formula	symmetry	system	theory	defect formation enthalpy at mid-gap E_F under the growth conditions most favourable to the defect [eV]
As1 Be1 P1 Sn1	Cc	Ti_Sn center	the study of a defect (r²SCAN, against HSE06's band edges)	1.80